{"formula": "amorphous InGaZnO4", "case": "O atom (bonded to 1 Ga and 3 Zn; 3.24 Å from the defect) at an O vacancy holding two H (charge +2; as one H on metal and a hydroxyl; the missing O was bonded to 3 In and 1 Zn; nearest metals In at 2.0 Å, In at 2.3 Å, In at 2.4 Å, Zn at 2.4 Å and Zn at 3.0 Å)", "xc": "DFT-r2SCAN", "remark": "not checked against measurements; a learned potential made the glass; without the cell's charged background, about 0.2 eV higher per unit of positive charge; with the core hole its sign may differ", "O 1s binding energy shift in the initial-state approximation, relative to the O mean in the pristine film [eV]": 0.51, "ΔE_B(O 1s, initial state) with respect to the same site in the defect-free cell [eV]": 0.07}